a-In-Ga-O (cation ratio In:Ga = 1:5), O atom (bonded to 4 Ga; 2.51 Å from the defect) at an O vacancy with two H 4.2 and 7.2 Å away (charge +2; as one H on metal and a hydroxyl; the missing O was bonded to 3 Ga; the metals nearest to the vacant site are Ga at 1.9 Å, Ga at 2.2 Å, Ga at 2.3 Å, Ga at 3.0 Å and Ga at 3.0 Å); LAK on r²SCAN geometries (remark: such values missed their lab check; a learned potential made the glass); ¹⁷O quadrupolar coupling constant C_Q: -2.57 MHz
amorphous In-Ga-Zn oxide (In:Ga:Zn = 5:1:3), O atom (neighbours Zn at 1.95 Å (which has 3 O), In at 2.10 Å (5 O), In at 2.28 Å (6 O), In at 2.32 Å (5 O); 2.02 Å from the defect) at an O vacancy holding one H (charge +1; as H on metal; the missing O was bonded to 2 In and 2 Zn; nearest metals Zn at 1.9 Å, Zn at 2.0 Å, In at 2.2 Å, In at 2.4 Å and Ga at 3.3 Å); r²SCAN (remark: such values missed their lab check; a learned potential made the glass); ¹⁷O quadrupolar coupling constant C_Q: -2.73 MHz; η (EFG): 0.08
low-density a-InGaZnO4 (ρ = 4.75 g/cm³), O atom (bonded to 3 In and 1 Zn; 3.91 Å from the defect) at an O vacancy (charge +2; the missing O was bonded to 1 In, 1 Ga and 2 Zn; nearest metals Zn at 1.9 Å, Ga at 2.2 Å, In at 2.6 Å, Zn at 2.7 Å and Zn at 3.0 Å); HSE06 on r²SCAN geometries (remark: such values missed their lab check; a learned potential made the glass; includes a lasting rearrangement of the glass); ¹⁷O quadrupolar coupling constant C_Q: 2.93 MHz
a-Ga-Zn-O (cation ratio Ga:Zn = 5:1), O atom (bonded to 3 Ga at 1.82 to 1.95 Å), non-defective cell, melt-quench realization 5; HSE06 on r²SCAN geometries (remark: such values missed their lab check; a learned potential made the glass); ¹⁷O quadrupolar coupling constant C_Q: 6.50 MHz
amorphous In2O3, O atom (bonded to 4 In at 2.09 to 2.31 Å), defect-free, quenched sample 7; HSE06 on r²SCAN geometries (remark: such values missed their lab check; a learned potential made the glass); ¹⁷O quadrupolar coupling constant C_Q: 3.13 MHz
amorphous InGaZnO_x (In/Ga/Zn molar ratio 2/3/1), O atom (bonded to 1 In, 1 Ga and 2 Zn; 2.67 Å from the defect) at interstitial H (charge -1; as H on metal; nearest metals In at 1.7 Å, Zn at 2.7 Å, Zn at 2.9 Å, Ga at 3.3 Å and Ga at 3.8 Å); r²SCAN (remark: such values missed their lab check; a learned potential made the glass; usually not the lowest form at this charge; includes a lasting rearrangement of the glass); ¹⁷O quadrupolar coupling constant C_Q: -1.57 MHz; η (EFG): 0.63
amorphous InGaZnO_x (In/Ga/Zn molar ratio 1/4/1), O atom (bonded to 3 Ga; 2.93 Å from the defect) at an O vacancy holding one H (charge +1; as H on metal; the missing O was bonded to 1 In, 2 Ga and 1 Zn; nearest metals Ga at 1.8 Å, In at 2.3 Å, Ga at 2.8 Å, Zn at 2.9 Å and Zn at 3.2 Å); r²SCAN (remark: such values missed their lab check; a learned potential made the glass; the sign means little, as η is near 1); ¹⁷O quadrupolar coupling constant C_Q: 4.19 MHz; η (EFG): 0.92
amorphous InGaZnO_x (In/Ga/Zn molar ratio 2/1/3), O atom (bonded to 3 In; to 3 In and 1 Zn without the defect; 2.60 Å from the defect) at an O vacancy (charge +2; the missing O was bonded to 3 In and 1 Ga; nearest metals In at 2.2 Å, In at 2.3 Å, In at 2.5 Å, Ga at 2.6 Å and Ga at 3.1 Å); LAK on r²SCAN geometries (remark: such values missed their lab check; a learned potential made the glass); ¹⁷O quadrupolar coupling constant C_Q: 4.31 MHz
amorphous In-Ga-Zn oxide (In:Ga:Zn = 3:1:1), O atom (neighbours Zn at 1.84 Å (which has 4 O), In at 2.01 Å (5 O), In at 2.06 Å (5 O); 2.86 Å from the defect) at an O vacancy holding one H (charge +1; as H on metal; the missing O was bonded to 2 In, 1 Ga and 1 Zn; nearest metals Ga at 1.8 Å, Zn at 2.3 Å, In at 2.6 Å, In at 2.9 Å and In at 3.1 Å); HSE06 on r²SCAN geometries (remark: such values missed their lab check; a learned potential made the glass); ¹⁷O quadrupolar coupling constant C_Q: 4.30 MHz; η (EFG): 0.44
a-Ga-Zn-O (cation ratio Ga:Zn = 2:1), O atom (bonded to 2 Ga and 1 Zn; 3.09 Å from the defect) at an O vacancy (charge 0; the missing O was bonded to 2 Ga and 2 Zn; nearest metals Ga at 1.6 Å, Ga at 1.8 Å, Zn at 2.5 Å, Zn at 2.6 Å and Zn at 2.8 Å); HSE06 on r²SCAN geometries (remark: such values missed their lab check; a learned potential made the glass); ¹⁷O quadrupolar coupling constant C_Q: 5.92 MHz
amorphous InGaZnO_x (In/Ga/Zn molar ratio 3/1/2), O atom (of a hydroxyl; neighbours Zn at 2.14 Å (which has 4 O), In at 2.22 Å (6 O), Zn at 2.23 Å (5 O); H at 0.965 Å; 0.97 Å from the defect) at interstitial H (charge -1; as a hydroxyl; nearest metals Ga at 2.6 Å, In at 2.7 Å, In at 2.7 Å, Zn at 2.8 Å and Zn at 2.8 Å); LAK on r²SCAN geometries (remark: such values missed their lab check; a learned potential made the glass; metals trap two of the electrons, and in HSE06 such forms are almost never as stable as charge +1; includes a lasting rearrangement of the glass); ¹⁷O quadrupolar coupling constant C_Q: -6.62 MHz; η (EFG): 0.29
amorphous Ga-Zn oxide (Ga:Zn = 1:5), O atom (bonded to 4 Zn at 1.87 to 2.05 Å), defect-free, quenched sample 7; r²SCAN (remark: such values missed their lab check; a learned potential made the glass); ¹⁷O quadrupolar coupling constant C_Q: 2.65 MHz; η (EFG): 0.70
a-In-Ga-O (cation ratio In:Ga = 2:1), O atom (bonded to 3 In at 2.07 to 2.13 Å), non-defective cell, melt-quench realization 7; r²SCAN (remark: such values missed their lab check; a learned potential made the glass); ¹⁷O quadrupolar coupling constant C_Q: 4.38 MHz; η (EFG): 0.57
amorphous InGaZnO_x (In/Ga/Zn molar ratio 3/2/1), O atom (bonded to 2 In, 1 Ga and 1 Zn; 3.33 Å from the defect) at interstitial H (charge -1; as H on metal; nearest metals In at 1.8 Å, Ga at 2.5 Å, Zn at 2.7 Å, In at 3.0 Å and Ga at 3.1 Å); LAK on r²SCAN geometries (remark: such values missed their lab check; a learned potential made the glass; usually not the lowest form at this charge); ¹⁷O quadrupolar coupling constant C_Q: 2.94 MHz
a-In-Ga-O (cation ratio In:Ga = 1:2), O atom (bonded to 1 In and 2 Ga at 1.86 to 2.17 Å), non-defective cell, melt-quench realization 7; HSE06 on r²SCAN geometries (remark: such values missed their lab check; a learned potential made the glass); ¹⁷O quadrupolar coupling constant C_Q: 4.71 MHz
amorphous InGaZnO_x (In/Ga/Zn molar ratio 1/2/1), O atom (bonded to 1 In, 1 Ga and 2 Zn at 1.92 to 2.19 Å), non-defective cell, melt-quench realization 5; HSE06 on r²SCAN geometries (remark: such values missed their lab check; a learned potential made the glass); ¹⁷O quadrupolar coupling constant C_Q: 1.36 MHz
a-In-Zn-O (cation ratio In:Zn = 2:1), O atom (of a hydroxyl; neighbours In at 2.13 Å (which has 6 O), In at 2.16 Å (6 O); H at 0.992 Å; 0.99 Å from the defect) at interstitial H (charge +1; as a hydroxyl; nearest metals In at 2.6 Å, In at 2.7 Å, In at 3.0 Å, In at 3.1 Å and In at 3.1 Å); HSE06 on r²SCAN geometries (remark: such values missed their lab check; a learned potential made the glass; includes a lasting rearrangement of the glass; the sign means little, as η is near 1); ¹⁷O quadrupolar coupling constant C_Q: -4.88 MHz; η (EFG): 0.99
amorphous In-Ga-Zn oxide (In:Ga:Zn = 1:1:2), O atom (bonded to 2 In and 2 Zn; 2.74 Å from the defect) at an O vacancy with one H 3.1 Å away (charge -1; as H on metal; the missing O was bonded to 1 In, 1 Ga and 2 Zn; the metals nearest to the vacant site are In at 1.7 Å, In at 2.1 Å, Zn at 2.2 Å, Ga at 2.7 Å and Zn at 3.2 Å); LAK on r²SCAN geometries (remark: such values missed their lab check; a learned potential made the glass; metals trap two of the electrons, and in HSE06 such forms are almost never as stable as charge +1; includes a lasting rearrangement of the glass); ¹⁷O quadrupolar coupling constant C_Q: -2.66 MHz
a-In-Zn-O (cation ratio In:Zn = 1:2), O atom (bonded to 2 In and 2 Zn; 2.95 Å from the defect) at interstitial H (charge -1; as H on metal; nearest metals Zn at 1.6 Å, In at 2.2 Å, Zn at 2.4 Å, Zn at 3.1 Å and In at 3.3 Å); r²SCAN (remark: such values missed their lab check; a learned potential made the glass; usually not the lowest form at this charge); ¹⁷O quadrupolar coupling constant C_Q: -2.60 MHz; η (EFG): 0.57
amorphous In-Zn oxide (In:Zn = 1:3), O atom (bonded to 2 In and 2 Zn; 3.28 Å from the defect) at an O vacancy with one H 2.1 Å away (charge -1; as H on metal; the missing O was bonded to 2 In and 2 Zn; the metals nearest to the vacant site are Zn at 1.7 Å, In at 2.0 Å, Zn at 2.3 Å, In at 2.6 Å and Zn at 2.6 Å); r²SCAN (remark: such values missed their lab check; a learned potential made the glass; it may ionize in a larger cell; metals trap two of the electrons, and in HSE06 such forms are almost never as stable as charge +1); ¹⁷O quadrupolar coupling constant C_Q: 3.01 MHz; η (EFG): 0.48
amorphous InGaZnO_x (In/Ga/Zn molar ratio 2/1/2), O atom (bonded to 1 Ga and 3 Zn; 2.85 Å from the defect) at an O vacancy (charge +2; the missing O was bonded to 1 In, 1 Ga and 1 Zn; nearest metals Ga at 1.9 Å, Zn at 2.0 Å, In at 2.6 Å, Ga at 3.3 Å and Ga at 3.3 Å); HSE06 on r²SCAN geometries (remark: such values missed their lab check; a learned potential made the glass; includes a lasting rearrangement of the glass); ¹⁷O quadrupolar coupling constant C_Q: 3.22 MHz
a-In-Ga-O (cation ratio In:Ga = 3:1), O atom (bonded to 3 In and 1 Ga; 2.90 Å from the defect) at an O vacancy holding two H (charge 0; as two H on metals; the missing O was bonded to 4 In; nearest metals In at 2.2 Å, In at 2.2 Å, In at 2.2 Å, In at 2.4 Å and In at 3.7 Å); r²SCAN (remark: such values missed their lab check; a learned potential made the glass); ¹⁷O quadrupolar coupling constant C_Q: -1.72 MHz; η (EFG): 0.53
a-Ga-Zn-O (cation ratio Ga:Zn = 1:1), O atom (bonded to 2 Ga and 2 Zn; to 1 Ga and 2 Zn without the defect; 3.19 Å from the defect) at an O vacancy with one H 2.5 Å away (charge -1; as H on metal; the missing O was bonded to 1 Ga and 2 Zn; the metals nearest to the vacant site are Ga at 1.6 Å, Zn at 1.7 Å, Zn at 2.2 Å, Ga at 2.9 Å and Ga at 3.3 Å); HSE06 on r²SCAN geometries (remark: such values missed their lab check; a learned potential made the glass; metals trap two of the electrons); ¹⁷O quadrupolar coupling constant C_Q: -3.16 MHz
a-In-Zn-O (cation ratio In:Zn = 1:1), O atom (bonded to 2 In and 2 Zn; 3.49 Å from the defect) at an O vacancy holding two H (charge +2; as one H on metal and a hydroxyl; the missing O was bonded to 2 In and 2 Zn; nearest metals Zn at 1.9 Å, In at 2.1 Å, Zn at 2.6 Å, In at 3.0 Å and In at 3.6 Å); r²SCAN (remark: such values missed their lab check; a learned potential made the glass); ¹⁷O quadrupolar coupling constant C_Q: 3.03 MHz; η (EFG): 0.23